Computed values

When layered LCO is calculated with GW (G0W0@PBEsol), the theoretical smallest valence-to-conduction band gap at the same k-point is 1.886 eV. We ran PBE0@PBE on GeSi$_{5}$N$_{8}$ in I$\bar{4}$ and found that its theoretical smallest valence-to-conduction band gap at the same k-point is 6.115 eV. As measured, Mg2SiO4 (forsterite, Pnma) has a band gap of 8.7 eV (300 K, normal-incidence specular reflectance). When Mg2SiO4 in Fd-3m is calculated with HSE06@PBE, the theoretical smallest valence-to-conduction band gap at the same k-point is 6.957 eV. When In$_{4}$Se$_{3}$S in P3m1 is calculated with DFT-HSE06, the theoretical smallest valence-to-conduction band gap at the same k-point is 1.182 eV.